DFT results

According to r2SCAN meta-GGA, the (011) face of barium titanium oxide (Ba2Ti11O24) [P-1, #2] has an ionization potential of 6.56 eV. According to r2SCAN meta-GGA, the (010) face of barium lanthanum gallium oxide (Ba6La2Ga4O15) [Cc, #9] has a surface formation energy of 1.02 J/m2. At the r2SCAN meta-GGA level, the (110) surface of Nb2Ni7 [C2/m] (no spin) shows a surface formation energy of 2.65 J/m2. According to r2SCAN meta-GGA, iron aluminum germanide (Fe3Al2Ge) [P6_3/mmc, #194] has an elongation of the Wulff shape of 1, a degree of flatness of the equilibrium particle shape of 1, a dominant facet family's share of the equilibrium crystal shape (ECS) area of 34 %, an average surface energy γ_avg of the Wulff particle of 1.63 J/m2, an E_form (5 nm NP) of 0.022 eV atom⁻¹ and a Wulff crystal sphericity of 0.97. According to r2SCAN+rVV10, titanium tin oxide (Ti2Sn3O10) [P-42_1m, #113] has a calculated Eg of 2.33 eV. At the r2SCAN meta-GGA level, the Y-Ni-Bi compound Y5Ni2Bi [I4/mcm, #140] shows a cell volume per atom of 25.0 Å³/atom. At the HSE06 hybrid DFT level, TiSnO4 [Cmmm] shows a smallest HSE06 direct gap between the first and second conduction bands near the band edge (up to 5 eV) of 1.17 eV. According to r2SCAN meta-GGA, the (015) face of La-Ir-Ga compound La2IrGa [Amm2, #38] has a surface formation energy of 0.96 J/m2. According to r2SCAN+U+rVV10, zirconium vanadium oxide (ZrVO4) [P2/c, #13] has a formation enthalpy of -3.15 eV atom⁻¹. According to r2SCAN meta-GGA, alpha-NaFeO2-type KCeS2 has a formation enthalpy of -2.16 eV atom⁻¹. At the r2SCAN meta-GGA level, the (211) face of Ta-Ni-Al compound Ta4NiAl [P4/nbm, #125] (spin polarization neglected) shows a surface formation energy of 2.61 J/m2. At the r2SCAN meta-GGA level, BaAl2Sb2O7 [R32] shows a modulus of rigidity (G) of 25 GPa and a Young's modulus of elasticity of 65 GPa. At the DD-r2SCANH with spin-orbit coupling level, AgZn2GaS4 [I-4] shows a calculated Eg of 2.86 eV. At the HSE06 hybrid DFT level, Ga2GeTe [I-42d, #122] shows a calculated Eg of 1.03 eV. According to r2SCAN meta-GGA, the (001) face of calcium yttrium oxide (CaY2O4) [Pnma, #62] has a surface formation energy of 0.92 J/m2. According to r2SCAN meta-GGA, Ruddlesden-Popper Sr4Fe3O10 has a compression modulus of 145 GPa.